When dichlorobis(cyclopentadienyl)hafnium adsorbed on bare molybdenum(110) (A = 1.12 nm² per cell) is calculated with optB88-vdW//r2SCAN+rVV10 (remark: not checked against measurements), the E_ads of the molecule (negative = bound) is -2.06 eV. We ran HSE06 ΔSCF on r2SCAN+rVV10 geometries on an N atom (bonded to 2 N) of intact adsorbed benzotriazole on am-Al₂O₃ with a surface OH concentration of 7.2 per nm² (coverage = 0.90/nm2) (remark: not checked against measurements; one small patch, and a learned potential made the glass; the surface is metastable, as it has a lower form) and found that its core-level N 1s binding-energy shift (relative to N bonded to 2 N in gaseous benzotriazole) is 0.01 eV. We ran r2SCAN+rVV10 on layered hexagonal AlN co-doped with 4.17 cat% Ca and 2.08 cat% V, held flat (unstressed, disorder represented by a single Al₄₅Ca₂VN₄₈ quasirandom cell) (remark: not checked against measurements) and found that its unit-cell dimension a is 3.319 Å and its lattice parameter c is 4.175 Å. We ran HSE06 on r2SCAN geometries on a Ga atom (bonded to 5 O at 1.84 to 2.24 Å) in amorphous Ga₂O₃ (melt-quench model no. 2, without defects) (remark: such values missed their lab check; a learned potential made the glass) and found that its NQCC C_Q for Ga-71 is 25.3 MHz.